DFT results

We ran r2SCAN+rVV10 on trimethoxy(phenyl)silane adsorbed on W (110), bare (supercell area of 1.13 nm²) (remark: crowded by its periodic images) and found that its nearest-neighbour distance from the molecule's C to surface W is 2.18 Å, its nearest-neighbour distance from the molecule's O to surface W is 2.26 Å, its nearest-neighbour distance from the molecule's Si to surface W is 3.11 Å, its max. intramolecular C-C elongation (adsorbed vs. gas phase) is 6 % and its total Bader charge of the adsorbed molecule is -1.48 e.